With PBEsol, we obtain for InAl2PAs2 in C2/m a V/N of 19 Å^3/atom.
Calculations on Ag2Al2Se3S in C2 with PBEsol yield a V/N of 23 Å^3/atom.
With PBEsol, we obtain for LaGaSe2 in Pmc21 a V/N of 24 Å^3/atom.
With CHGNet 0.3.0 (machine-learned potential), we obtain for CaMnSb2 in P4/nmm (remark: not the ground state) a V/N of 25 Å^3/atom.
With PBEsol, we obtain for Sr2HfTiO6 in I4/m a V/N of 13 Å^3/atom.
Calculations on MgSnGeO3 in Cm with SevenNet-l3i5 (machine-learned potential) (remark: doubtful: it relaxed to a cell whose proportions differ from the given one's by over 8%) yield a V/N of 18 Å^3/atom.
Calculations on CsHg2TlTe4 in I222 with PET-MAD-S 1.6+D3(BJ) (machine-learned potential) yield a V/N of 40 Å^3/atom.
Calculations on Sn2Ge2S6SeTe in Cm with PET-OMat-S (machine-learned potential) yield a V/N of 24 Å^3/atom.
Calculations on HgZnS2 in I-42d with vdW-DF-cx yield a V/N of 23 Å^3/atom.
With SevenNet-l3i5 (machine-learned potential), we obtain for GaAl3N3As in Pm a V/N of 14 Å^3/atom.
Calculations on NaTlS2 in C2/m with r2SCAN yield a V/N of 22 Å^3/atom.
With MACE-MPA-0 (machine-learned potential), we obtain for Mo3RuCo2Si3 in P3m1 a V/N of 15 Å^3/atom.